With DFT (r2SCAN), we obtain for HfCr2 in Fd-3m a mean atoms-in-molecules (AIM) charge on Hf of 1.14 e and a mean atoms-in-molecules (AIM) charge on Cr of -0.57 e.

Calculations on Zr5O2N in C2/c with DFT (r2SCAN) yield a Zr–N nearest-neighbor distance of 2.25 Å and a Zr–O nearest-neighbor distance of 2.26 Å.